Calculated properties

B3LYP-D4/C-PCM with no outer waters run on [Zn(C2H3O2)(H2O)5]⁺ in aqueous solution, octahedral, singlet, ligand bound by 1 carboxyl O; ligand, in any protonation state: acetate finished: zinc–carboxyl oxygen bond length = 2.045 Å, shortest Zn–O(water) distance = 2.119 Å, largest Zn–O_w bond distance = 2.165 Å
B3LYP-D4/C-PCM with no outer waters run on [Zn(C4H2O4)(H2O)5] dissolved in water, octahedral, singlet, ligand bound by 1 carboxyl O; ligand, in any protonation state: maleate finished: zinc–carboxyl oxygen bond length = 2.038 Å, shortest Zn–O(water) distance = 2.137 Å, largest Zn–O_w bond distance = 2.157 Å